Computed values

Q: What does PBE0@PBE give for a (110)-oriented surface of aluminum arsenide (AlAs) (8.1 Å thick)?
A: The electron affinity (EA) is 3.69 eV.
Experimentally, AlAs (zincblende, F-43m) has an electron affinity of 3.51 eV (298 K).

Q: What does LDA give for a two-dimensional structure of SnSSe (P3m1) (1 ML) (remark: doubtful)?
A: The electron affinity (EA) is 5.29 eV.

Task: estimate the GGA-PBEsol result for a (010)-oriented surface of HZO (HfZrO4) (P21/m) (5.4 Å thick).
Answer: electron affinity (EA) 2.79 eV

Q: What does r²SCAN give for a (11-20)-oriented surface of MgIn2HfO6 (P-3m1) (7.0 Å thick)?
A: The electron affinity (EA) is 3.71 eV.

Task: estimate the PBE0@PBE result for a (010)-oriented surface of GaAlAs2 (Pmc21) (20.8 Å thick).
Answer: electron affinity (EA) 3.31 eV

Q: What does GGA-PBEsol give for the (100) surface of CsAg3S2 (C2/m) (21.9 Å film)?
A: The electron affinity (EA) is 3.62 eV.

Task: estimate the WC result for the (11-20) surface of Ga3AlN4 (P3m1) (6.4 Å film).
Answer: electron affinity (EA) 3.98 eV

Q: What does GGA-PBE give for the (11-20) surface of AuGaTe2 (R3m) (6.8 Å film)?
A: The electron affinity (EA) is 4.55 eV.

Q: What does GGA-PBE give for a two-dimensional structure of WV2MoO10 (P-4) (2-layer stack)?
A: The electron affinity (EA) is 5.68 eV.

Q: What does HSE06@PBE give for a (110)-oriented surface of rocksalt rubidium hydride (6.3 Å thick)?
A: The electron affinity (EA) is 0.89 eV.

Q: What does GGA-PBEsol give for a (001)-oriented surface of B1 cesium bromide (7.2 Å thick)?
A: The electron affinity (EA) is 1.32 eV.

Task: estimate the r²SCAN result for the (11-20) surface of CdHgZn3S5 (R3m) (3.9 Å film).
Answer: electron affinity (EA) 3.69 eV

Task: estimate the PBE0@PBE result for a sheet of CdPSe3 (R-3) (2 layers).
Answer: electron affinity (EA) 3.80 eV

Q: What does PBE+D3(BJ) give for a two-dimensional structure of MgZnCl4 (C2/m) (2-layer stack)?
A: The electron affinity (EA) is 3.37 eV.

Q: What does GGA-PBE give for a (11-20)-oriented surface of AlGaP2 (P3m1) (3.9 Å thick)?
A: The electron affinity (EA) is 3.77 eV.

Q: What does HSE06@PBE give for a (11-20)-oriented surface of aluminum hydride (AlH3) (R-3c) (6.7 Å thick)?
A: The electron affinity (EA) is 3.86 eV.